r2SCAN on HSE06 geometries predicts that a nearest-neighbor Zn_Ga–Mn_Ga pair in wurtzite gallium nitride (charge +1, spin 1, about Cs symmetry, nucleus: N with 1 Mn at 1.75 Å, 2 Ga at 2.02 Å and 1 Zn at 2.18 Å, 1.75 Å from the atom with the most spin) (remark: in a test radical the isotropic part was over 25% off the all-electron value) has an isotropic ¹⁴N hyperfine coupling a of -1.06 MHz and an axial ¹⁴N hyperfine coupling b (A∥ = a + 2b) of -1.86 MHz.